Calculations on TlPd3 [I4/mmm] with GGA-PBE yield a formation energy from the elements of -0.20 eV/atom. With r²SCAN, we obtain for CuRh2Ti [P4/mmm] a formation energy from the elements of -0.58 eV/atom. With GGA-PBE, we obtain for NiCuCsSe2 [I-4m2] a formation energy from the elements of -0.50 eV/atom. Calculations on AlAgSeS [P3m1] with r²SCAN+rVV10 yield a formation energy from the elements of -0.74 eV/atom. Calculations on ordered Rb2Mg0.5Cd0.5O2 [I222] with r²SCAN yield a formation energy from the elements of -1.53 eV/atom. With r²SCAN+rVV10, we obtain for LiPdIn2 [Fm-3m] a formation energy from the elements of -0.52 eV/atom. With r²SCAN+rVV10, we obtain for SnPbF8 [I-4m2] a formation energy from the elements of -2.39 eV/atom. With r²SCAN+rVV10, we obtain for Bi5SbO16P2 [P2] a formation energy from the elements of -1.68 eV/atom.